DFT results

compound, system, theory, remark, "q(E_F = E_VBM), a-In3GaZn2O8 [e]", stable charge q with the Fermi energy at the amorphous In3GaZn2O8 conduction-band edge [e]
O_i point defect near the interface of a-Al2O3 on a-In3GaZn2O8, "2.7 Å into the amorphous In3GaZn2O8 from interface 1, bonded to 1 In + 1 O + 1 Zn at charge +1, bonded to 2 Ga + 1 In at charge -2", HISS, one site in one model; shallow levels aren't counted; the defect moves or rebonds away from this site; its depth differs with its charge, 1, -2
indium substituting for hafnium near the interface of amorphous HfO2 on amorphous In3GaZn2O8, "at a depth of 2.1 Å in amorphous HfO2 from interface 2, 7-fold coordinated by O", TASK, one site in one model; shallow levels aren't counted, 1, -1